Simulation summary

TiReS2Te2 in P-6m2, keeping the TaReS2Te2 lattice; DFT-PBE; D(E) averaged from about 0.2 eV below to about 0.2 eV above EF: 0.943 states/eV per atom
AlFe2Si in Fm-3m; DFT-PBEsol; D(E) averaged from about 0.2 eV below to about 0.2 eV above EF: 0.767 states/eV per atom; Fermi-surface average of vF: 3.241 10⁵ m/s; C12: 160.4 GPa; C44: 154.0 GPa
half-Heusler MgPtSb in F-43m; DFT-PBEsol; D(E) averaged from about 0.2 eV below to about 0.2 eV above EF: 0.428 states/eV per atom; Fermi-surface average of vF: 7.716 10⁵ m/s
rock-salt InP in Fm-3m; DFT-PBEsol; D(E) averaged from about 0.2 eV below to about 0.2 eV above EF: 0.525 states/eV per atom; Fermi-surface average of vF: 7.467 10⁵ m/s